First-principles data

Na2UO4 (Pbca) | r2SCAN | electron m* (∥ b): 45 m0
Cs2CeSnS4 (P2/m) | r²SCAN+rVV10 | electron m* (∥ b): 5.7 m0
K2CaThTe4 (P2/m) | r²SCAN+rVV10 | electron m* (∥ b): 0.43 m0 | electron effective mass along [101]: 0.66 m0 | effective electron mass at 3° to the [10−1] direction: 5.7 m0
NbTiI6 (C2/m, No. 12) | r²SCAN+U+rVV10 | electron m* (∥ b): 1.1 m0 | electron effective mass along a: 2.4 m0 | c-axis electron effective mass: 48 m0